Calculated properties

r²SCAN+D3(BJ)-ATM+SOC run on Sc4RuIr3 (I4/mmm), neutral Sc vacancy, 32-atom cell, from the pure elements (remark: doubtful: it includes the strain energy of another functional's geometry) finished: energy of formation = 5.5 eV
OFR2 run on SrTaIr (P4/nmm, tetragonal), neutral antisite Sr on the Ta sublattice (SrTa), 24-atom supercell, referenced to the pure elements (remark: doubtful: it includes the strain energy of another functional's geometry) finished: energy of formation = 2.0 eV
GGA-PBEsol run on Cs2RbInI4 (P2/m, monoclinic), neutral antisite Rb on the Cs sublattice (RbCs) (site 2 of 2), 32-atom supercell, referenced to the pure elements finished: energy of formation = 0.1 eV
GAM run on Hf2Pt2AlSb (Fdd2, orthorhombic), neutral vacancy on the Hf sublattice (VHf), 24-atom supercell, referenced to the pure elements (remark: doubtful) finished: energy of formation = 2.7 eV